DFT results

## monoclinic LaNiC2 (space group Cc)
r2SCAN meta-GGA results
heat of formation: -0.3 eV atom⁻¹